compound & symmetry & system & functional & remark & result \\
\hline
hexagonal SnGe₂Si₃C₆ & #189 & - & r2SCAN+rVV10 & - & hole effective mass (harmonic mean over directions) 0.547 m_0; isotropic shear modulus μ (Hill approximation) 47.69 GPa; aggregate Young's modulus Y (VRH) 120.9 GPa; ω_max(Γ) of the simulation cell 1051 cm^-1; νH 0.268 \\
2H-MoTe₂ & - & free-standing 2D crystal, 3 monolayers & DFT (PBE) & - & hole effective mass (harmonic mean over directions) 1.956 m_0 \\
CdI2-type HfSe₂ & - & - & rev-vdW-DF2 & doubtful: the gap is so narrow that the bands may be inverted & hole effective mass (harmonic mean over directions) 0.359 m_0 \\
orthorhombic ordered Sc₀.₆₂₅In₀.₃₇₅N & #35 & - & DFT (PBEsol) & doubtful & hole effective mass (harmonic mean over directions) 0.719 m_0 \\